First-principles data

PBEsol on HSE06 geometries gives Pt at the Si position in 3C-silicon carbide in F-43m (3C polytype, charge +1, spin 1/2, about C1 symmetry, nucleus: Si with 4 C at 1.88 Å, 3.1 Å from the atom with the most spin) a spin density integrated over the atom's Voronoi cell of 0.011 electrons. HSE06 predicts that C at the Si position next to Ti at the Si position in β-silicon nitride (charge +1, spin 1/2, about C1 symmetry, nucleus: Si with 4 N at 1.72 to 1.73 Å, 1.72 Å from the atom with the most spin, the lower in isotropic coupling's size of 2 such) has a spin density integrated over the atom's Voronoi cell of 0.011 electrons, a l = 0 projected spin population in the atom's PAW sphere of -0.003 electrons, a PAW-sphere p spin population of the atom of -0.006 electrons and an integrated d spin density inside the atomic PAW sphere of 0.010 electrons.